First-principles data

| formula | system | theory | remark | result |
|---|---|---|---|---|
| Cl_O in amorphous In-Ga-Zn-O (In:Ga:Zn = 3:1:1) | O site, original bond lengths 2.07 Å (Zn) and 2.12, 2.16, 2.22 Å (In) | r2SCAN meta-GGA | a learned potential made the glass; not checked against measurements; one site in one model; the ion has left its site, so it's more like an interstitial near a neutral vacancy; in a larger cell the conduction band may take its electrons | (+/-) charge transition level below the CBM -1.11 eV |
| reaction HI* + O* → OH* + I* on Al-terminated γ-TiAl(110) | - | harmonic transition-state theory on optB88-vdW//rev-vdW-DF2 | the same calculation in rev-vdW-DF2 missed its lab check on barriers; a lower minimum than the products' lies just after the saddle | lg(k_rev/s⁻¹) at 300 °C, site-normalised, unit coverages 9.8 |